Computed values

Task: estimate the r2SCAN result for GaMn3 (space group Fm-3m).
Answer: shear modulus μ 41.6 GPa, Young's modulus 109 GPa, lateral contraction ratio ν 0.31, mass density 6.67 g/cc, modulus of hydrostatic compression 93.0 GPa and AU 7.4
Experiment gives GaMn3 (tetragonal, I4/mmm) a density of 7184 kg/m³ (300 K, from X-ray cell).